First-principles data

* underdense amorphous InGaZnO$_4$ of density 4.75 g/cm³, O atom (bonded to 1 In, 2 Ga and 1 Zn at 1.83 to 2.35 Å), defect-free quenched configuration #7: LAK on r²SCAN geometries (remark: such values missed their lab check; a learned potential made the glass) C_Q(¹⁷O) -3.57 MHz